DFT results

MVS gives SrSiV2O8 (P-3m1) (remark: doubtful: the cell's symmetry or starting geometry may have kept it from a lower structure) a calculated energy band gap of 3.36 eV.
HSE06 gives orthorhombic strontium oxide SrO2 (Pnma) (+1% biaxial strain in the (010) plane) a calculated energy band gap of 4.42 eV.
AM05 predicts that Rh (Fm-3m) has a calculated energy band gap of 0.00 eV. In experiments on Rh (Fm-3m), the band gap is 0 eV (a metal, no gap).
HSEsol predicts that chalcopyrite SnCdP2 (-1.5% biaxial strain in the (001) plane) has a calculated energy band gap of 1.20 eV. When unstrained SnCdP2 (I-42d) is measured, the band gap is 1.14 eV.